First-principles data

amorphous InGaZnO4, O atom (neighbours Ga at 1.81 Å (which has 4 O), Ga at 1.94 Å (5 O), In at 2.07 Å (5 O)), defect-free, quenched sample 6, 1 eV broadening, energy scale calibrated to ZnO's measured peak; r2SCAN with a full core hole (remark: such values missed their lab check; a learned potential made the glass); O K-edge onset energy (σ = 0.25 Mb) 532.10 eV; center of gravity of the O K-edge absorption from 528 to 548 eV 539.05 eV; O K-edge XAS peak position (1st of 4 peaks) 534.3 eV; energy of the 2nd of 4 peaks in the O K-edge XANES 536.9 eV; position of the 3rd of 4 oxygen K-edge X-ray absorption peaks 540.3 eV; oxygen K-edge absorption peak energy (4th of 4 peaks) 543.4 eV